Relaxed structures from a DFT study of C on O's site next to C on O's site in ZrO2 (P21/c); on the O site with 3 Zr at a mean 2.09 Å and the O site with 3 Zr at a mean 2.09 Å

They can include metastable forms, forms that only their symmetry keeps from distorting, and reference structures, such as a clean host or a free molecule. Many lattices were held, and may come from another functional. Learned potentials proposed many of the starting structures, and made any amorphous part.

A supercell with the defect (2 C, 94 O and 48 Zr atoms, charge +1, net moment 1 μB), relaxed in HSE06:
144
Lattice="-4.2917 -10.4497 -5.2508 4.2917 -10.4497 5.2508 -11.1685 5.2249 5.2802" pbc="T T T"
Zr -3.39 -10.233 -3.722
O -4.948 -9.108 -2.731
O -4.502 -11.799 -2.502
O -4.502 -6.573 -2.477
O -2.61 -14.774 -1.837
O -2.625 -9.556 -1.808
O -7.769 -9.546 -1.824
O -2.613 -4.35 -1.817
Zr -6.061 -10.667 -1.527
Zr -6.071 -5.43 -1.515
Zr -3.804 -13.291 -1.107
Zr -3.818 -8.063 -1.075
Zr -8.962 -8.043 -1.076
O -2.084 -17.367 -0.773
O -7.25 -12.176 -0.794
O -2.098 -12.162 -0.796
O -12.401 -6.967 -0.792
O -2.106 -6.962 -0.773
O -7.254 -6.919 -0.768
O -0.247 -19.627 -0.115
O -5.383 -14.393 -0.114
O -0.225 -14.392 -0.129
O -10.517 -9.173 -0.101
O -5.375 -9.195 -0.106
O -0.214 -9.17 -0.133
O -10.556 -3.973 -0.102
O -0.231 -3.955 -0.12
O -5.403 -3.931 -0.115
O -4.912 -11.715 0.122
O -10.075 -6.491 0.138
O -4.921 -6.487 0.144
O -8.176 -3.472 0.74
O -3.046 -13.942 0.79
O -8.177 -8.724 0.814
O -13.381 -3.515 0.817
O -3.061 -3.505 0.816
O -3.075 -8.743 0.906
Zr -1.322 -18.055 1.128
Zr -6.522 -12.86 1.099
Zr -1.321 -12.842 1.083
Zr -11.644 -7.611 1.12
Zr -6.468 -7.617 1.123
Zr -1.342 -7.608 1.102
Zr -11.688 -2.392 1.142
Zr -1.33 -2.396 1.105
Zr -6.475 -2.394 1.154
Zr 0.908 -15.452 1.525
Zr -4.245 -15.432 1.534
Zr -4.247 -10.326 1.506
Zr -9.388 -10.218 1.542
Zr 0.963 -10.223 1.482
Zr -9.389 -5.001 1.54
Zr -4.243 -5.012 1.548
Zr 0.914 -5.002 1.523
Zr -4.227 0.242 1.549
O -7.692 -11.323 1.833
O -7.679 -6.11 1.841
O -2.523 -6.097 1.834
O -2.537 -0.89 1.83
O -2.541 -16.551 1.857
O -2.462 -11.299 1.851
O -12.838 -6.115 1.854
O -7.692 -0.93 1.885
O -5.84 -14.366 2.515
O -0.653 -14.339 2.506
O -10.959 -9.096 2.527
O -5.674 -9.119 2.534
O -0.629 -9.087 2.485
O -10.959 -3.881 2.519
O -5.815 -3.855 2.513
O -0.661 -3.89 2.512
O -5.811 1.345 2.512
O -5.432 -11.863 2.699
O -0.109 -11.836 2.713
O -5.349 -17.02 2.761
O -10.507 -11.783 2.768
O -10.494 -6.554 2.758
O -5.372 -6.572 2.775
O -0.199 -6.563 2.752
O -10.512 -1.344 2.775
O -5.345 -1.336 2.753
O -8.652 -14.798 3.444
O -3.455 -14.672 3.413
O 1.651 -9.567 3.431
O -8.614 -9.533 3.433
O -8.618 -4.302 3.407
O -8.645 0.862 3.444
O -3.507 -4.369 3.465
Zr -6.941 -15.913 3.73
Zr -12.058 -10.654 3.747
Zr -6.931 -10.68 3.748
Zr -1.481 -10.607 3.696
Zr -6.93 -5.451 3.747
Zr -1.77 -5.454 3.736
Zr -12.069 -5.437 3.746
Zr -12.06 -0.229 3.76
Zr -6.924 -0.214 3.754
C -3.735 -10.227 4.129
Zr -9.845 -13.286 4.172
Zr -4.791 -13.318 4.165
Zr 0.507 -13.323 4.155
Zr -4.712 -8.063 4.236
Zr -9.824 -8.046 4.169
Zr 0.528 -8.006 4.168
Zr -9.824 -2.82 4.164
Zr -4.682 -2.83 4.172
Zr -9.825 2.372 4.163
O -2.92 -7.066 4.405
O -8.15 -12.169 4.463
O 2.19 -12.175 4.463
C -3.415 -11.427 4.479
O -8.123 -6.925 4.489
O -8.11 -1.712 4.491
O -1.02 -9.154 5.146
O -6.245 -3.968 5.146
O -6.312 -9.168 5.17
O -0.683 -11.738 5.344
O -10.935 -11.709 5.41
O -5.895 -11.745 5.41
O -10.93 -6.483 5.379
O -5.777 -6.515 5.388
O -0.636 -6.468 5.379
O -10.938 -1.266 5.401
O -5.78 -1.267 5.387
O -10.941 3.956 5.403
O -9.079 -8.722 6.081
O 1.261 -8.706 6.072
O -9.044 -3.506 6.056
O -3.945 -3.487 6.075
O -9.06 1.715 6.066
O -3.982 -8.611 6.183
Zr -7.351 -7.637 6.389
Zr -2.194 -7.614 6.374
Zr -7.342 -2.38 6.375
Zr -5.091 -10.246 6.758
Zr -5.12 -5.01 6.801
O -8.569 -11.356 7.131
O -8.523 -6.102 7.104
O -3.369 -6.077 7.058
O -8.551 -0.902 7.118
O -6.673 -9.13 7.781
O -6.682 -3.879 7.783
O -6.216 -6.577 8.024
Zr -7.784 -5.447 9.014
